DFT results

wurtzite GaN (space group P63mc), B on Ga's site next to a vacancy of Ga, charge -1, C1 symmetry, local vibrational mode: the highest of 6 found about its light atoms
functional: RPBE at r2SCAN's lattice
ν_harm: 820 cm-1

(0001)-oriented β-Si₃N₄ with 6.0 NH₂ and 6.0 NH surface species per nm², band of the Hf-N stretch of NH2 bonded to Hf (one mode per cell) at the reacting site before the step N-Hf(NH2)(NEtMe)2* + NH3 → N-Hf(NH2)2(NEtMe)* + HNEtMe (earlier: Hf(NEtMe)4 binds at N-H and loses NEtMe as HNEtMe, then NH3 replaces the grafted group's NEtMe with NH2, releasing HNEtMe), 1.5 nm² cell
functional: r2SCAN+rVV10
remark: such values missed their lab check in r2SCAN+rVV10; less sure, as it couples to atoms that were held
ν̃_harm: 530 cm-1

bare Cu(111), band of the antisymmetric C-H stretch of CH3 bonded to Si (6 modes per cell) at the reacting site after the step SiMe3(NMe2) → SiMe3* + NMe2*, 0.9 nm² cell
functional: r2SCAN+rVV10
remark: such values missed their lab check in r2SCAN+rVV10; the product may have lower forms
ω_harm (intensity-weighted mean): 3063 cm-1
anharmonicity-corrected wavenumber (Morse model): 2931 cm-1
ω_harm (D in place of H): 2264 cm-1

polar orthorhombic HfO₂ (space group Pca2₁, #29), Al–Si complex (Al_Hf–Si_Hf), charge -1, C1 symmetry, local vibrational mode: the 3rd highest of 3
functional: HSE06 at r2SCAN's lattice
remark: its lab check passed, but had no case like this; may lie within the host's longitudinal optical band
ν_harm: 848 cm-1

alpha-cristobalite SiO₂ (101) surface carrying 4.9 × 10¹⁴ single silanols/cm², band of the rock of CH3 bonded to C (mixed with the skeletal bend at N bonded to two C and Hf; the 7th highest in wavenumber of 7 such; one mode per cell) at the reacting site after the step O-H* + Hf(NEt2)4 → O-Hf(NEt2)3* + HNEt2, 1.6 nm² cell
functional: rev-vdW-DF2
remark: such values missed their lab check in r2SCAN+rVV10; the product may have lower forms; less sure, as it couples to atoms that were held
ν̃_harm: 362 cm-1

otherwise hydrogen-saturated 2×1 silicon (001) surface, band of the scissor of GeH2 bonded to two Ge (one mode per cell) at the reacting site after the step Ge2H6(g) → Ge2H5* + H* (at the two atoms of one dimer (bare Ge and bare Ge)), 2.4 nm² cell
functional: DFT-PBEsol
remark: the product may have lower forms
ν̃_harm: 822 cm-1

clean anatase-phase TiO₂ (101), band of the Mo-O stretch of O bonded to Mo and two Ti (mixed with the symmetric Mo-O stretch of O bonded to Mo and Ti; one mode per cell) at the reacting site after the step MoO2Cl* → MoO2* + Cl* (earlier: MoO2Cl2 dissociates at its bond to Cl), 1.2 nm² cell
functional: DFT-PBEsol
remark: such values missed their lab check in r2SCAN+rVV10; the product may have lower forms; less sure, as it couples to atoms that were held
ν̃_harm: 701 cm-1

diamond-cubic Ge, Sn–F complex (Sn_Ge–Fᵢ), at the measured lattice, charge +1, C1 but nearly Cs symmetry, local vibrational mode: the highest of 2, an asymmetric Ge-F-Sn stretch
functional: RPBE
harmonic frequency calculated in the 64-atom host supercell with one k-point: 467 cm-1

amorphous InGaZnO4 with 6.9 OH per nm², band of the Si-O stretch of O bonded to Ga and Si (one mode per cell) at the reacting site before the step O-SiH2(NEt2)* + H2O → O-SiH2(OH)* + HNEt2 (earlier: SiH2(NEt2)2 binds at O-H and loses NEt2 as HNEt2), 1.2 nm² cell
functional: DFT-PBEsol
remark: such values missed their lab check in r2SCAN+rVV10; one small patch, and a learned potential made the glass
ν̃_harm: 947 cm-1

wurtzite BeO, B–B complex (B_Be–B_Be), charge -2, C1 symmetry, local vibrational mode: the 2nd highest of 2
functional: DFT-r2SCAN
remark: its lab check passed, but had no case like this
ν_harm: 1205 cm-1
harmonic vibrational wavenumber after ¹¹B → ¹⁰B substitution at both B sites of the defect: 1235 cm-1
¹⁸O-labelled mode wavenumber in the harmonic approximation (label replacing one ¹⁶O at 1.39 Å from the B of the defect): 1187 cm-1

ZB AsGa, O–Si complex (O_As–Si_As), charge 0, Cs symmetry, local vibrational mode: the 3rd highest of 6
functional: PBEsol at r2SCAN's lattice
harmonic frequency calculated in the 64-atom host supercell with one k-point: 386 cm-1

Mo(110), with half a layer of O in threefold hollows (2×1), band of the twist of NH2 bonded to Mo and N (mixed with the rock of NH2 bonded to Mo and N; one mode per cell) at the reacting site after the step N2H4 → NHNH2* + H* (N2H4 dissociates at a bond to H), 1.1 nm² cell
functional: r2SCAN+rVV10
remark: such values missed their lab check in r2SCAN+rVV10; the product may have lower forms
ν̃_harm: 1246 cm-1
ω_harm (D in place of H): 948 cm-1

clean Ir(111), band of the Al-C stretch of CH3 bonded to Al (mixed with the rock of CH3 bonded to Al; one mode per cell) at the reacting site before the step Cl* + AlMe2* → AlMe2Cl (earlier: AlMe2Cl monomer dissociates at its bond to Cl), 1.0 nm² cell
functional: r2SCAN+rVV10
remark: such values missed their lab check in r2SCAN+rVV10
ν̃_harm: 679 cm-1
ω_harm (D in place of H): 630 cm-1

bixbyite In₂O₃, N-for-O substitution (N_O), charge +3, C1 symmetry, local vibrational mode: the only one, mainly a stretch of O-N
functional: HSE06 at r2SCAN's lattice
remark: its lab check passed, but had no case like this
ν_harm: 1481 cm-1

4H-SiC (space group P63mc), Mg on Si's site next to Sc on Si's site, 4H polytype, charge -1, Cs symmetry, local vibrational mode: the 2nd highest of 3, mostly of atoms other than the defect's Mg, in a phonon gap
functional: HSE06 at r2SCAN's lattice
remark: its lab check passed, but had no case like this; the ground state's spin is unsure
ν_harm: 691 cm-1

hydroxylated α-Al₂O₃(0001) surface with 15.3 bridging OH groups per nm², band of the O-H stretch of OH bonded to two Al (the lower in wavenumber of 2 such; 3 modes per cell) at the reacting site before the step Ru(dmbd)(CO)3 → Ru(dmbd)(CO)2* + CO (dmbd = 2,3-dimethylbutadiene), 1.4 nm² cell
functional: rev-vdW-DF2
remark: such values missed their lab check in r2SCAN+rVV10
ω_harm (intensity-weighted mean): 3672 cm-1